Q: What does HSE06-D3(BJ)//r²SCAN+rVV10 give for the reaction Ru(PhEt)(Et-chd·H)* + H2 → RuH(PhEt)(Et-chd·H)* + H* (with that H on an atom that held the fragment) on hydroxylated monoclinic ZrO2(-111), with 4.5 bridging OH per nm², carrying the product of O-H* + Ru(PhEt)(Et-chd) → O-Ru(PhEt)(Et-chd·H)* (simulation cell cross-section 1.33 nm²) (remark: not checked against measurements; the reference surface relaxed to a lower form; the surface rearranged as it relaxed)?
A: The reaction energy to the adsorbed products relative to the separated reactants (annealed surface) is -0.57 eV.

Q: What does rev-vdW-DF2//r²SCAN+rVV10 give for the reaction MoO2Cl2 → MoO2Cl* + Cl* at a full inhibitor layer of aniline (bound by aniline → C6H6N* + ½ H2; 3.5 per nm²) on W(110), with half a layer of O in threefold hollows (2×1) (1.70 nm² cell) (remark: not checked against measurements)?
A: The E(adsorbed products) − E(separated reactants) is 0.43 eV.

Task: estimate the rev-vdW-DF2//r²SCAN+rVV10 result for the reaction GaMe3 → GaMe2* + Me* (GaMe3 = trimethylgallium) at a full inhibitor layer of aniline (bound by aniline → C6H6N* + ½ H2; 4.5 per nm²) on bare TiN(100) surface (simulation cell cross-section 1.78 nm²) (remark: not checked against measurements).
Answer: E(adsorbed products) − E(separated reactants) 1.52 eV

Q: What does r²SCAN+rVV10 give for the reaction Mo(CO)6 → Mo(CO)5* + CO on aminated m-HfO2(001) with 3.8 bridging NH2/nm² and 3.8 bridging OH/nm² (simulation cell cross-section 1.06 nm²) (remark: not checked against measurements; the slab has a lower form)?
A: The E(adsorbed products) − E(separated reactants) is 0.07 eV, the energy of the separated products relative to the separated reactants is 0.40 eV and the energy required to desorb the gaseous product is 0.34 eV.

Q: What does r²SCAN+rVV10 give for the reaction Mo(CO)3(cht·H)* + H2 → Mo(CO)2(cht·H)(H2)* + CO on methylated amorphous SiO2 (a model of SiOCH), with 2.8 Si-CH3 and 1.4 OH per nm², carrying the product of O-H* + Mo(cht)(CO)3 → O-Mo(CO)3(cht·H)* (simulation cell cross-section 1.45 nm²) (remark: not checked against measurements; one patch of a glass that a learned potential made; the precursor's own reaction is doubtful; the slab may have a lower form)?
A: The E(adsorbed products) − E(separated reactants) is 0.82 eV, the energy of the separated products relative to the separated reactants is 1.03 eV and the energy required to desorb the gaseous product is 0.21 eV.

Q: What does rev-vdW-DF2//r²SCAN+rVV10 give for the reaction MoO2Cl2 → MoO2Cl* + Cl* at a full inhibitor layer of (dimethylamino)trimethylsilane (bound by SiMe3(NMe2) → SiC5H14N* + ½ H2; 1.9 per nm²) on clean Cu(110) (simulation cell cross-section 1.08 nm²) (remark: not checked against measurements)?
A: The E(adsorbed products) − E(separated reactants) is -1.44 eV.